Cu-Au-Ag compound CuAu3Ag6 in C2 by r2SCAN → energy of mixing from Au2Ag3 and Cu2Ag3 in the Immm structure 2.924 meV/atom